First-principles data

1. monoclinic Cs2Na3InO4 in P21/c: r2SCAN shifted to the HSE06 gap direct-transition absorption onset at α = 1 × 10⁴ cm⁻¹ 3.73 eV, calculated excess of the optical onset over the energy gap 0.06 eV, direct-transition absorption onset at α = 10 × 10⁴ cm⁻¹ 4.42 eV, direct absorption coefficient at 589 nm 0.00 per μm, theoretical maximum power conversion efficiency of a 0.5 μm thick solar cell from direct absorption 0.5 %
2. tetragonal Sr10Mg5W3Mo2O30 in I4/m: r2SCAN DOS effective mass m_d* of the conduction band 1.7 m₀, conduction band effective density of states N_c at room temperature 5.7e+19 cm^-3, energy distance from the lowest conduction band to the next 0.08 eV, effective mass of a hole (m*_h) 2.6 m₀, hole density-of-states effective mass 8.3 m₀, 300 K effective density of valence-band states N_V 6e+20 cm^-3